Computed values

Compound	Symmetry	System	Theory	Remark	Result
unsupported (10-10)-oriented slab of 4 cation layers from the P-3m1 hexagonal polymorph of La$_{2}$O$_{3}$	-	hkl for a 3.9 × 3.9 × 6.1 Å cell, 2×1 in-plane cell, +2 HF per face per 48 Å²	r²SCAN+rVV10	not checked against measurements	mean bond length in cation layer 1 (counted from the surface, mean of both faces) 2.429 Å; mean bond length in cation layer 2 (counted from the surface, mean of both faces) 2.450 Å
aqueous oxidation of the Si-C bond in Si(OH)F$_{2}$-CH$_{2}$SiH$_{3}$, a cluster model of SiC or SiCO, by H$_{2}$SO$_{5}$	-	microsolvated by 3 additional waters, 1 M etchant with its components preassociated, oxidation via a stepwise route	ωB97M-V/SMD//B3LYP-D4	this method missed its lab check	Gibbs energy of the reactant complex relative to the separated reactants (25 °C) 20.6 kJ/mol; Gibbs energy of the intermediate relative to the separated reactants (adduct, 25 °C) 67.1 kJ/mol; Gibbs energy of the product complex relative to the separated reactants (25 °C) -302.8 kJ/mol
zinc-blende GaP	F-43m	Si on Ga's site next to Te on P's site, charge +1, spin 1/2, about C3v symmetry, nucleus: P with 4 Ga at 2.36 to 2.37 Å, 5.88 Å from the atom with the most spin, mean of 6 alike	DD-PBE0 on HSE06 geometries	this charge is never the stable one	net spin on the atom (in its Voronoi cell) 0.005 electrons
initially bare Co(0001), after adsorbing 9.5 Cl per nm²	-	reaction 1/2 Cl2(g) → Cl(surface), 0.63 nm² cell	rev-vdW-DF2//r²SCAN+rVV10	r2SCAN+rVV10 missed its lab check	mean reaction energy (from zero up to this coverage) -1.94 eV; mean reaction energy (from 6.3 per nm² up to this coverage) -1.11 eV
silicon (100) surface in the 2×1 reconstruction with one hydrogen atom at each end of every dimer	-	etch step (*Si)2(*SiH)Si• + SF4(g) → (*Si)2(*SiH)SiF + SF3(g) (the dangling bond taking F from SF4), periodic slab with a lateral area of 1.18 nm²	r²SCAN+rVV10	a structure isn't fully relaxed	change in the cell's outward dipole (after the step, with any gaseous product gone, from the surface before the step) -0.12 e Å
amorphous Ga-Zn oxide (Ga:Zn = 1:5)	-	O atom (bonded to 3 Zn at 1.87 to 1.93 Å), defect-free, quenched sample 5	r²SCAN with semicore states	such values missed their lab check; a learned potential made the glass	quadrupole coupling C_Q of ¹⁷O 2.78 MHz
normal near-interfacial Ge-Ge bond in a nitrided-GeO$_{2}$-on-Ge structure ((001) orientation)	-	distance to interface 2 = 0.1 Å, in a-GeO$_{2}$, nearest neighbors 3 × Ge, 1 × O	TASK	one site in one model; a metastable level in HSE06; not converged with the cell's size; the same calculation in HSE06 missed its lab check	transition level above valence band of Ge (-1/-2) 0.39 eV
a-In$_{2}$O$_{3}$	-	O atom (bonded to 4 In; 3.20 Å from the defect) at an O vacancy (charge +2; the missing O was bonded to 4 In; nearest metals In at 2.4 Å, In at 2.4 Å, In at 2.4 Å, In at 2.5 Å and In at 3.1 Å)	LAK on r²SCAN geometries	such values missed their lab check; a learned potential made the glass	quadrupole coupling C_Q of ¹⁷O 3.29 MHz